Computed values

Crystal; Space group; Functional; Result
Mn2RuZnN; P4/mmm; r2SCAN; "mean Bader atomic volume of manganese 11.1 Å3; mean Bader atomic volume of ruthenium 16.6 Å3; mean Bader atomic volume of zinc 14.1 Å3; mean Bader atomic volume of nitrogen 8.4 Å3"
RbY3F10; P6_3mc; r2SCAN; "mean Bader atomic volume of rubidium 23.9 Å3; mean Bader atomic volume of yttrium 11.7 Å3; mean Bader atomic volume of fluorine 13.6 Å3"
HfRhSi; Pnma; r2SCAN; "mean Bader atomic volume of hafnium 13.3 Å3; mean Bader atomic volume of rhodium 18.6 Å3; mean Bader atomic volume of silicon 14.9 Å3"
GdCd4O(BO3)3; Cm; r2SCAN; "mean Bader atomic volume of gadolinium 14.7 Å3; mean Bader atomic volume of cadmium 14.3 Å3; mean Bader atomic volume of boron 1.6 Å3; mean Bader atomic volume of oxygen 14.0 Å3"
C11H15N3O5; P21; r²SCAN+rVV10; "mean Bader atomic volume of carbon 7.6 Å3; mean Bader atomic volume of hydrogen 6.1 Å3; mean Bader atomic volume of oxygen 14.8 Å3; mean Bader atomic volume of nitrogen 13.0 Å3"
BaY4Si3O13; P6_3; r2SCAN; "mean Bader atomic volume of barium 20.7 Å3; mean Bader atomic volume of yttrium 12.7 Å3; mean Bader atomic volume of silicon 2.8 Å3; mean Bader atomic volume of oxygen 14.6 Å3"
K4U3PuO12; C2/m; r²SCAN+U; "mean Bader atomic volume of potassium 18.5 Å3; mean Bader atomic volume of uranium 14.9 Å3; mean Bader atomic volume of plutonium 16.2 Å3; mean Bader atomic volume of oxygen 15.5 Å3"
Zr5Co2; C2/c; r2SCAN; "mean Bader atomic volume of zirconium 18.5 Å3; mean Bader atomic volume of cobalt 22.8 Å3"
CoAl3; C2/m; r2SCAN; "mean Bader atomic volume of cobalt 30.4 Å3; mean Bader atomic volume of aluminum 8.9 Å3"
Ba2PdZn4Si3; P-4m2; r2SCAN; "mean Bader atomic volume of barium 24.6 Å3; mean Bader atomic volume of palladium 21.6 Å3; mean Bader atomic volume of zinc 16.1 Å3; mean Bader atomic volume of silicon 23.2 Å3"
ZrIr4Zn2Ga; P4/mmm; r2SCAN; "mean Bader atomic volume of zirconium 11.2 Å3; mean Bader atomic volume of iridium 18.8 Å3; mean Bader atomic volume of zinc 10.2 Å3; mean Bader atomic volume of gallium 10.0 Å3"
YNi3Si; P4mm; r2SCAN; "mean Bader atomic volume of yttrium 14.2 Å3; mean Bader atomic volume of nickel 14.7 Å3; mean Bader atomic volume of silicon 14.0 Å3"
V(C4O4)(OH)·3H2O; P-1; r²SCAN+U+rVV10; "mean Bader atomic volume of vanadium 7.9 Å3; mean Bader atomic volume of hydrogen 1.6 Å3; mean Bader atomic volume of carbon 7.4 Å3; mean Bader atomic volume of oxygen 16.6 Å3"
Ni3RuPt; P-1; r2SCAN; "mean Bader atomic volume of nickel 10.4 Å3; mean Bader atomic volume of ruthenium 13.9 Å3; mean Bader atomic volume of platinum 16.4 Å3"
CaPtSi; P2_1/c; r2SCAN; "mean Bader atomic volume of calcium 13.4 Å3; mean Bader atomic volume of platinum 28.8 Å3; mean Bader atomic volume of silicon 17.4 Å3"
Yb2Co3Ga9; Cmcm; r2SCAN; "mean Bader atomic volume of ytterbium 15.0 Å3; mean Bader atomic volume of cobalt 14.2 Å3; mean Bader atomic volume of gallium 15.8 Å3"
V2CrIrN; P4/mmm; r2SCAN; "mean Bader atomic volume of vanadium 9.0 Å3; mean Bader atomic volume of chromium 9.6 Å3; mean Bader atomic volume of iridium 22.3 Å3; mean Bader atomic volume of nitrogen 8.8 Å3"
Ir2MoAl; P4/mmm; r2SCAN; "mean Bader atomic volume of iridium 19.8 Å3; mean Bader atomic volume of molybdenum 12.7 Å3; mean Bader atomic volume of aluminum 4.1 Å3"
Mo3Cr3Si2; R32; r2SCAN; "mean Bader atomic volume of molybdenum 14.7 Å3; mean Bader atomic volume of chromium 10.5 Å3; mean Bader atomic volume of silicon 14.5 Å3"
LaTiBi3; Pbcm; r²SCAN+rVV10; "mean Bader atomic volume of lanthanum 24.4 Å3; mean Bader atomic volume of titanium 12.6 Å3; mean Bader atomic volume of bismuth 35.6 Å3"
Rb4Y3PuSe8; R-3m; r²SCAN+rVV10; "mean Bader atomic volume of rubidium 28.2 Å3; mean Bader atomic volume of yttrium 15.5 Å3; mean Bader atomic volume of plutonium 21.7 Å3; mean Bader atomic volume of selenium 38.5 Å3"
NaCuPaS3; Cmcm; r2SCAN; "mean Bader atomic volume of sodium 10.3 Å3; mean Bader atomic volume of copper 13.3 Å3; mean Bader atomic volume of protactinium 19.8 Å3; mean Bader atomic volume of sulfur 29.7 Å3"
ZnSc2(SeO3)4; Pc; r2SCAN; "mean Bader atomic volume of zinc 11.1 Å3; mean Bader atomic volume of scandium 8.5 Å3; mean Bader atomic volume of selenium 16.3 Å3; mean Bader atomic volume of oxygen 16.2 Å3"
Ta8Nb2Au; C2/m; r2SCAN; "mean Bader atomic volume of tantalum 17.6 Å3; mean Bader atomic volume of niobium 16.6 Å3; mean Bader atomic volume of gold 22.4 Å3"
BaMnP2O7; P-1; r²SCAN+U; "mean Bader atomic volume of barium 23.7 Å3; mean Bader atomic volume of manganese 11.1 Å3; mean Bader atomic volume of phosphorus 2.8 Å3; mean Bader atomic volume of oxygen 15.1 Å3"
Ra2PI; R-3m; r²SCAN+rVV10; "mean Bader atomic volume of radium 35.4 Å3; mean Bader atomic volume of phosphorus 46.1 Å3; mean Bader atomic volume of iodine 57.4 Å3"
ScTi2PtN; I4/mcm; r2SCAN; "mean Bader atomic volume of scandium 9.8 Å3; mean Bader atomic volume of titanium 10.2 Å3; mean Bader atomic volume of platinum 29.9 Å3; mean Bader atomic volume of nitrogen 12.1 Å3"
CuAg2Au8; C2/m; r2SCAN; "mean Bader atomic volume of copper 11.6 Å3; mean Bader atomic volume of silver 15.4 Å3; mean Bader atomic volume of gold 18.1 Å3"
Lu5Mg24; I-43m; r2SCAN; "mean Bader atomic volume of lutetium 25.5 Å3; mean Bader atomic volume of magnesium 21.0 Å3"
Na2PaSnTe4; P2/m; r²SCAN+rVV10; "mean Bader atomic volume of sodium 10.3 Å3; mean Bader atomic volume of protactinium 23.6 Å3; mean Bader atomic volume of tin 25.1 Å3; mean Bader atomic volume of tellurium 47.0 Å3"
KTl2AgCl4; Imma; r²SCAN+rVV10; "mean Bader atomic volume of potassium 19.6 Å3; mean Bader atomic volume of thallium 31.5 Å3; mean Bader atomic volume of silver 21.2 Å3; mean Bader atomic volume of chlorine 30.6 Å3"
antifluorite K2Se; Fm-3m; r²SCAN+rVV10; "mean Bader atomic volume of potassium 24.6 Å3; mean Bader atomic volume of selenium 55.1 Å3"